First-principles data

Al₂La [Fd-3m], Al-rich by 0.2 at.% by r2SCAN + transition-state theory with r2SCAN vibrations (remark: this method missed its lab check on diffusion in compounds; a lower path may exist) => activation energy for net-transport (not tracer) diffusion of La at 300 °C 0.87 eV, log₁₀ of the La diffusivity for net mass transport (not the tracer diffusivity) in cm²/s at 100 °C -17.0, log₁₀ of the La diffusivity for net mass transport (not the tracer diffusivity) in cm²/s at 300 °C -12.9, log₁₀ of the La diffusivity for net mass transport (not the tracer diffusivity) in cm²/s at 400 °C -11.8, pre-exponential term D0 of La diffusion (net transport, not tracer) 5e-06 cm²/s, diffusion activation volume of La, net mass transport rather than tracer 1.15 atomic volumes
LaSi2 [I41/amd], stoichiometric crystal by PBEsol + transition-state theory with r2SCAN vibrations (remark: the same calculation in r2SCAN missed its lab check on diffusion in compounds; leaves out a mechanism that could be faster; a lower path may exist) => diffusion activation energy Q of La in the c direction at 300 °C (net atomic transport, not tracer) 3.87 eV, base-10 logarithm of the net-transport diffusion coefficient of lanthanum along [001], as distinct from its tracer value, in cm²/s at 100 °C -53.3, base-10 logarithm of the net-transport diffusion coefficient of lanthanum along [001], as distinct from its tracer value, in cm²/s at 300 °C -34.9, base-10 logarithm of the net-transport diffusion coefficient of lanthanum along [001], as distinct from its tracer value, in cm²/s at 400 °C -29.9